Simulation summary

Experimentally, TlNO3 (Pnma) has a formation enthalpy of -58.2 kcal/mol, or -0.505 eV/atom (298 K).
Q: What does rMS-RPBEl give for TlNO3 in R3m?
A: The formation energy is -0.4 eV/atom.

Task: estimate the AM05 result for Ra2TlTaO6 in Fm-3m (remark: without LO-TO splitting).
Answer: highest zone-center phonon frequency 765 cm-1

Q: What does DFT (LDA) give for Sn₃SeTe₂ in P3m1?
A: The volume is 29 Å³/atom.

In experiments on Ag3PO4 (P-43n), the formation enthalpy is -988.31 kJ/mol.
Q: What does SCAN+rVV10 give for Ag3PO4 in I-42m?
A: The formation energy is -1.2 eV/atom.

Task: estimate the DFT (r2SCAN) result for Ag₂HgGeTe₄ in I4̄ (-1.5% biaxial strain in the (001) plane).
Answer: energy relative to the unstrained cell 1.786 meV/atom and mean in-plane stress, positive in tension -0.607 GPa

Task: estimate the DFT (r2SCAN) result for Y₂AlGaW₂O₁₂ in P3̄ (on the lattice of Sc2AlGaW2O12).
Answer: mean distance to the nearest neighbour 1.880 Å and mean distance from the Y site to its 6 nearest neighbours 2.306 Å

Task: estimate the rMGGAC result for LiSr₂O₆I in R3̄.
Answer: mean electron effective mass 0.75 m_e

Task: estimate the SevenNet-0 (machine-learned potential) result for Ti4CuAg in Cmmm (remark: without LO-TO splitting).
Answer: highest zone-center phonon frequency 237 cm-1

Q: What does r2SCAN+SOC give for rock-salt tantalum carbide (+4.5% uniaxial strain along [110], other dimensions held)?
A: The calculated band gap is 0.0 eV.

Task: estimate the r2SCAN+D3(BJ) result for Mg₂Si₂PSb₃ in C2 (remark: doubtful).
Answer: mean electronic relative permittivity 10.43 and long-wavelength refractive index (mean over directions) 3.230

Task: estimate the AK13 result for RbKZnO₂ in I4mm.
Answer: mean electron effective mass 1.20 m_e

Q: What does DFT-PBEsol give for Pt₂AuCu in P4mm?
A: The elastic constant C13 is 193.1 GPa, the elastic constant C33 is 257.4 GPa, the elastic constant C44 is 79.10 GPa, the Drude plasma energy (mean over directions) is 6.058 eV, the Drude plasma energy (in the basal plane) is 6.535 eV and the Drude plasma energy (along c) is 4.968 eV.

Q: What does DFT-PBEsol give for Hf2SnGeO8 in Cmmm?
A: The hole mass (harmonic mean over directions) is 1.721 m_e, the shear modulus (Hill average) is 106.1 GPa, the Young's modulus (Hill average) is 273.8 GPa, the Poisson's ratio (Hill average) is 0.290 and the longitudinal speed of sound in a polycrystal is 6.662 km/s.

Q: What does DFT-PBEsol give for CaIrGaAl in R3m?
A: The formation energy is -0.6 eV/atom.

Q: What does DFT-PBEsol give for W₂IrRu in P4/mmm (remark: without LO-TO splitting)?
A: The highest zone-center phonon frequency is 221 cm-1.

Q: What does DFT (LDA) give for Na₂HgSe₂ in I4/mmm?
A: The volume is 27 Å³/atom.

Task: estimate the hybrid DFT (HSE06) result for Ga5PAsSb3 in Imm2 (at 1 GPa).
Answer: calculated band gap 0.9 eV

Q: What does DFT-PBEsol give for K₄PdPtS₄ in Cm?
A: The formation energy is -0.9 eV/atom.

Q: What does DFT-PBEsol give for Gd₂AsN in P4/mmm?
A: The transverse speed of sound in a polycrystal is 2.897 km/s and the elastic Debye temperature is 351.4 K.

Task: estimate the hybrid DFT (HSE06) result for Nb5Pb3 in Cmmm.
Answer: formation energy 0.2 eV/atom

Task: estimate the DFT (r2SCAN) result for V₃Mo₅ in P4/mmm (-1.5% biaxial strain in the (001) plane, other dimensions held).
Answer: density of states within about 0.2 eV of the Fermi level 0.528 states/eV per atom, energy relative to the unstrained cell 12.13 meV/atom and mean in-plane stress, positive in tension -9.380 GPa

In the lab, MgSe (zinc blende, F-43m) at ambient pressure shows a band gap of 4.05 eV (300 K).
Q: What does r2SCAN0 give for magnesium selenide in P4₂/mnm (at 3 GPa)?
A: The calculated smallest direct gap is 4.873 eV.

Task: estimate the vdW-DF-C09 result for SnSi₃O₈ in P1 (remark: doubtful: it includes the strain energy of another functional's geometry).
Answer: formation energy -2.3 eV/atom

Task: estimate the DFT (r2SCAN) result for germanium diselenide in I4̄2d (-3% biaxial strain in the (110) plane).
Answer: energy relative to the unstrained cell 6.331 meV/atom and mean in-plane stress, positive in tension -1.211 GPa

Task: estimate the DFT-PBEsol result for MoNiSi₂ in Cm.
Answer: calculated band gap 0.0 eV

Q: What does DFT (r2SCAN) give for LuSi₂TaO₈ in I4̄?
A: The volume is 10 Å³/atom.

Q: What does r2SCAN+D3(BJ)-ATM give for Sc₃Al₃P₂O₆ in C2/m?
A: The formation energy is -2.6 eV/atom.

Task: estimate the r2SCAN+D3(BJ)-ATM result for Zr₂TiS₃H₃Br₃ in Cm.
Answer: volume 17 Å³/atom

Task: estimate the DFT-PBEsol result for K₂TeBr₄I₂ in I4/m.
Answer: hole mass (harmonic mean over directions) 1.036 m_e, shear modulus (Hill average) 5.30 GPa, Young's modulus (Hill average) 13.76 GPa, elastic constant C11 16.65 GPa and elastic constant C12 5.10 GPa

Task: estimate the rVV10 result for Sn4S3O3 in Cm (remark: doubtful).
Answer: hole mass (harmonic mean over directions) 1.420 m_e

Q: What does AM05 give for Pb5SnS5Se in P3m1?
A: The volume is 26 Å³/atom.

Task: estimate the DFT-PBEsol result for VMn₂ in I4/mmm.
Answer: elastic constant C13 166.8 GPa, elastic constant C33 484.8 GPa, elastic constant C44 101.3 GPa, Poisson's ratio (Hill average) 0.305, longitudinal speed of sound in a polycrystal 7.406 km/s and transverse speed of sound in a polycrystal 3.925 km/s